Computed values

formula  system  functional  remark  result
a-InGaZnO4 (low density, 5.53 g/cc)  O atom (bonded to 3 In; to 3 In and 1 Zn without the defect; 3.10 Å from the defect) at an O vacancy holding one H (charge -1; as H on metal; the missing O was bonded to 1 In and 2 Zn; nearest metals Zn at 1.2 Å, In at 1.9 Å, Zn at 2.1 Å, Ga at 3.1 Å and Zn at 3.7 Å)  r²SCAN  such values missed their lab check; a learned potential made the glass; metals trap two of the electrons, and in HSE06 such forms are almost never as stable as charge +1; includes a lasting rearrangement of the glass; the sign means little, as η is near 1  nuclear quadrupole coupling constant C_Q of ¹⁷O 4.36 MHz; quadrupolar asymmetry parameter η_Q 0.92
amorphous Ga-Zn-O with Ga:Zn = 2:1  O atom (bonded to 1 Ga and 2 Zn at 1.84 to 2.01 Å), defect-free, melt-quenched sample 2  r²SCAN  such values missed their lab check; a learned potential made the glass  nuclear quadrupole coupling constant C_Q of ¹⁷O 4.65 MHz; quadrupolar asymmetry parameter η_Q 0.63
amorphous In-Zn-O with In:Zn = 1:3  O atom (bonded to 1 In and 3 Zn at 1.95 to 2.08 Å), defect-free, melt-quenched sample 3  HSE06 on r2SCAN geometries  such values missed their lab check; a learned potential made the glass  nuclear quadrupole coupling constant C_Q of ¹⁷O 2.09 MHz
non-crystalline In2O3  O atom (bonded to 4 In; 3.67 Å from the defect) at an O vacancy (charge 0; the missing O was bonded to 3 In; nearest metals In at 1.7 Å, In at 2.0 Å, In at 2.6 Å, In at 3.8 Å and In at 3.8 Å)  HSE06 on r2SCAN geometries  such values missed their lab check; a learned potential made the glass; it may ionize in a larger cell  nuclear quadrupole coupling constant C_Q of ¹⁷O -3.07 MHz
amorphous In-Ga-O with In:Ga = 3:1  O atom (bonded to 2 In and 1 Ga at 1.81 to 2.13 Å), defect-free, melt-quenched sample 1  LAK on r2SCAN geometries  such values missed their lab check; a learned potential made the glass  nuclear quadrupole coupling constant C_Q of ¹⁷O 4.68 MHz
amorphous oxide with a metal composition of In:Ga:Zn = 2:2:1  O atom (bonded to 1 In and 2 Ga; 3.73 Å from the defect) at interstitial H (charge -1; as a hydroxyl; nearest metals Zn at 2.4 Å, Ga at 2.5 Å, In at 2.5 Å, In at 3.0 Å and Ga at 3.2 Å)  HSE06 on r2SCAN geometries  such values missed their lab check; a learned potential made the glass; it may ionize in a larger cell; metals trap two of the electrons, and in HSE06 such forms are almost never as stable as charge +1; the sign means little, as η is near 1  nuclear quadrupole coupling constant C_Q of ¹⁷O 4.10 MHz
amorphous oxide with a metal composition of In:Ga:Zn = 1:1:4  O atom (of a hydroxyl; neighbours Ga at 1.91 Å (which has 4 O), Zn at 2.06 Å (3 O), Zn at 2.46 Å (5 O); H at 0.983 Å; 0.98 Å from the defect) at interstitial H (charge -1; as a hydroxyl; nearest metals Ga at 2.4 Å, Zn at 2.5 Å, Zn at 2.6 Å, Ga at 2.8 Å and Ga at 3.0 Å)  LAK on r2SCAN geometries  such values missed their lab check; a learned potential made the glass; it may ionize in a larger cell; metals trap two of the electrons, and in HSE06 such forms are almost never as stable as charge +1  nuclear quadrupole coupling constant C_Q of ¹⁷O -5.63 MHz; quadrupolar asymmetry parameter η_Q 0.42
amorphous oxide with a metal composition of In:Ga:Zn = 3:1:1  O atom (bonded to 1 Ga and 2 Zn; 2.97 Å from the defect) at an O vacancy (charge +2; the missing O was bonded to 2 In and 1 Zn; nearest metals In at 2.6 Å, In at 2.6 Å, Zn at 2.9 Å, Ga at 3.1 Å and In at 3.5 Å)  LAK on r2SCAN geometries  such values missed their lab check; a learned potential made the glass; includes a lasting rearrangement of the glass; the sign means little, as η is near 1  nuclear quadrupole coupling constant C_Q of ¹⁷O -4.12 MHz
amorphous In-Ga-Zn oxide (In:Ga:Zn = 3:1:2)  O atom (bonded to 3 In and 1 Zn at 1.94 to 2.33 Å), defect-free, quenched sample 7  LAK on r2SCAN geometries  such values missed their lab check; a learned potential made the glass  nuclear quadrupole coupling constant C_Q of ¹⁷O -3.21 MHz
non-crystalline Ga2O3  O atom (bonded to 3 Ga; 2.80 Å from the defect) at an O vacancy holding one H (charge +1; as H on metal; the missing O was bonded to 3 Ga; nearest metals Ga at 1.7 Å, Ga at 1.8 Å, Ga at 2.4 Å, Ga at 3.0 Å and Ga at 3.1 Å)  r²SCAN  such values missed their lab check; a learned potential made the glass; includes a lasting rearrangement of the glass  nuclear quadrupole coupling constant C_Q of ¹⁷O 6.46 MHz; quadrupolar asymmetry parameter η_Q 0.07
amorphous In-Zn oxide (In:Zn = 2:1)  O atom (bonded to 4 In; 2.90 Å from the defect) at an O vacancy (charge +2; the missing O was bonded to 4 In; nearest metals In at 2.0 Å, In at 2.1 Å, In at 2.3 Å, In at 2.6 Å and In at 3.4 Å)  HSE06 on r2SCAN geometries  such values missed their lab check; a learned potential made the glass  nuclear quadrupole coupling constant C_Q of ¹⁷O 1.83 MHz
amorphous oxide with a metal composition of In:Ga:Zn = 1:2:1  O atom (bonded to 2 In and 2 Ga; 3.74 Å from the defect) at an O vacancy holding one H (charge +1; as H on metal; the missing O was bonded to 1 In, 1 Ga and 1 Zn; nearest metals Ga at 1.7 Å, Zn at 1.9 Å, In at 2.9 Å, Zn at 3.5 Å and Ga at 3.5 Å)  LAK on r2SCAN geometries  such values missed their lab check; a learned potential made the glass; includes a lasting rearrangement of the glass  nuclear quadrupole coupling constant C_Q of ¹⁷O 2.18 MHz
amorphous In-Ga-O with In:Ga = 1:5  O atom (bonded to 2 In and 2 Ga at 1.93 to 2.22 Å), defect-free, melt-quenched sample 2  r2SCAN with semicore states  such values missed their lab check; a learned potential made the glass  nuclear quadrupole coupling constant C_Q of ¹⁷O 3.78 MHz
amorphous In-Ga-Zn oxide (In:Ga:Zn = 5:1:6)  O atom (bonded to 2 In and 2 Zn; 2.78 Å from the defect) at interstitial H (charge +1; as a hydroxyl; nearest metals Zn at 2.4 Å, Zn at 2.5 Å, In at 2.5 Å, Zn at 2.5 Å and Ga at 2.6 Å)  r²SCAN  such values missed their lab check; a learned potential made the glass  nuclear quadrupole coupling constant C_Q of ¹⁷O 1.15 MHz; quadrupolar asymmetry parameter η_Q 0.88
amorphous oxide with a metal composition of In:Ga:Zn = 1:1:2  O atom (bonded to 1 Ga and 2 Zn at 1.80 to 1.93 Å), defect-free, melt-quenched sample 4  r²SCAN  such values missed their lab check; a learned potential made the glass  nuclear quadrupole coupling constant C_Q of ¹⁷O 4.60 MHz; quadrupolar asymmetry parameter η_Q 0.10
amorphous oxide with a metal composition of In:Ga:Zn = 10:1:1  O atom (bonded to 3 In at 2.06 to 2.19 Å), defect-free, melt-quenched sample 1  LAK on r2SCAN geometries  such values missed their lab check; a learned potential made the glass  nuclear quadrupole coupling constant C_Q of ¹⁷O 1.80 MHz